Calculated properties

SCAN+rVV10 gives Ge₄HfTa₂V₄Zr [I4mm] a mean atomic volume of 15.5 Å³/atom.

HISS gives GeSi [Iba2] a calculated E_gap of 0.00 eV. In experiments on Si0.5Ge0.5 (alloy, amorphous), the optical gap is 1.43 eV (film, hydrogenated a-Si,Ge:H, about 50 at.% Ge, magnetron sputtered, Tauc plot).

DFT-HSE06 gives Cs2Na3H5 [C2/m] (remark: doubtful) a CBM effective mass of 0.53 m0.

PBEsol+D3(BJ) gives Cd₂Hg₂S₃Te [Pc] a ΔHf of -0.38 eV atom⁻¹.